[optB88-vdW//rev-vdW-DF2] c-C(CHCH2)CHCH(O)CHCHCH/Mo(111) (remark: the same calculation in rev-vdW-DF2 missed its lab check): formation energy (against CH4(g), H2O(g) and H2(g)) = 5.61 eV
[HISS] O interstitial defect in amorphous InGaZnO4, at a site where it rests at charge 0 as a peroxide ion, with O bonded to Ga at 1.88 Å, Zn at 1.98 Å, and O bonded to Zn at 2.02 Å, In at 2.45 Å, Fermi level at the conduction band minimum, against ½O2 (remark: a learned potential made the glass; not checked against measurements, and a related check on crystals missed; a single hole may be bound too weakly; one site in one model; includes a lasting rearrangement of the glass): formation energy (charge -1) = -0.54 eV
[rev-vdW-DF2] Al(CH3)2ClF surface species on a RuAl(100) slab with aluminum termination (remark: this method missed its lab check): formation energy (against Al(s), CH4(g), HCl(g), HF(g) and H2(g)) = -3.89 eV
[DFT-HSE06] interstitial H near the Si(001)/Si4O5N2 interface, 0.5 Å into the amorphous Si4O5N2 from interface 1, bonded to 1 Si at charge +1, bonded to 1 Si at charge -1, Fermi level at the VBM of Si, against H2 molecules (remark: one site in one model; a lower state of another sort isn't counted; the H stays a proton, with its electrons on the stack's own atoms; not converged with the cell's size; not checked against measurements): formation energy (charge 0) = 1.02 eV
[rev-vdW-DF2] atomic N adsorbed on Si-terminated hexagonal MoSi2(10-11) (remark: this method missed its lab check): formation energy (against NH3(g) and H2(g)) = 0.34 eV
[optB88-vdW//rev-vdW-DF2] CH2C adsorbed on Si-terminated C49-TiSi2(021) (axes a < c < b) (remark: the same calculation in rev-vdW-DF2 missed its lab check): formation energy (against CH4(g) and H2(g)) = 2.17 eV
[r²SCAN+rVV10//rev-vdW-DF2] ring-C6 adsorbed on Ni-terminated δ-Ni2Si(100) (axes b < a < c), ring-C6: a ring of bare carbon atoms (remark: the same calculation in rev-vdW-DF2 missed its lab check): formation energy (against CH4(g) and H2(g)) = 14.03 eV
[rev-vdW-DF2] CH3C(C)CHC(C)CH2 adsorbed on Ru(0001) precovered with 3.9 O per nm², 1.02 nm² cell (remark: this method missed its lab check on clean surfaces): formation energy (against CH4(g) and H2(g)) = 6.24 eV, change in adsorption energy from the clean surface (positive if weaker) = 0.90 eV